Calculated properties

ordered Ge$_{0.25}$Si$_{0.75}$ in R$\bar{3}$ (biaxial ε$_∥$ = -0.5%, (0001) plane) was studied in DFT (r2SCAN), where its strain normal to the (0001) plane equals 0.236 %. Within DFT (r2SCAN), GaAl3N4 in R-3m (-3% biaxial strain in the (0001) plane) is found to have a strain normal to the (0001) plane of 0.611 %. TaMoS$_3$Te in P3m1 (biaxial ε$_∥$ = +1%, (0001) plane) was studied in r²SCAN+D3(BJ), where its strain normal to the (0001) plane equals -0.378 %. Al$_2$O$_3$ in R3m (biaxial ε$_∥$ = +1.5%, (0001) plane) was studied in DFT (r2SCAN), where its strain normal to the (0001) plane equals -0.751 %. TaMoSe$_2$Te$_2$ in P3m1 (biaxial ε$_∥$ = -0.8%, (0001) plane) was studied in r²SCAN+rVV10, where its strain normal to the (0001) plane equals 0.287 %. ordered Sc$_{0.5}$In$_{0.5}$N in R$\bar{3}$m (biaxial ε$_∥$ = -0.75%, (0001) plane) was studied in DFT (PBEsol), where its strain normal to the (0001) plane equals 0.402 %. RbScTe$_2$ in P6$_3$/mmc (biaxial ε$_∥$ = -0.8%, (0001) plane) was studied in DFT (r2SCAN), where its strain normal to the (0001) plane equals 0.501 %. Within DFT (r2SCAN), ordered MgS$_{0.5}$Te$_{0.5}$ in P3m1 (biaxial ε$_∥$ = +2.25%, (0001) plane) is found to have a strain normal to the (0001) plane of -1.938 %.